- Y2Mo2Ge2C (space group C2/m), (1 0 0) surface, 13.7 Å film: LDA density of states within about 0.2 eV of the Fermi energy 0.503 states/eV per atom
- MgVI4, freestanding sheet: HSE06 ionization potential 6.39 eV
- stibnite antimony trisulfide (space group Pnma), Pt dopant on a Sb site (3-fold site), 1 in 16: rVV10 ΔE_sub 1.02 eV
- Na2Tl3Br5, (100) surface slab, about 13 Å thick (on the ordered crystal's own axes), with Cs for the outermost Tl: HSE06 calculated electronic band gap 3.93 eV